Calculated properties

Task: estimate the r2SCAN+rVV10 result for a (210)-oriented SnI₂Cl₂ surface (space group C2/c, No. 15).
Answer: surface energy σ 0.11 J/m2

Task: estimate the r2SCAN result for the (10-11) surface of Sr6BiAl(BO3)6 (space group R-3).
Answer: surface energy σ 1.09 J/m2